Calculated properties

Within optB88-vdW on rev-vdW-DF2 geometries, an ordered monolayer of the thiol C8H18S (R-SH → RS* + ½ H2, R = octyl) on bare Cu(100) surface (4.51 molecules per nm², 2 per cell) (remark: not checked against measurements; without the metal adatoms that real thiolates bind) is found to have a reaction energy per molecule relative to the uncoated surface and gas-phase molecules (negative = favorable) of -2.22 eV.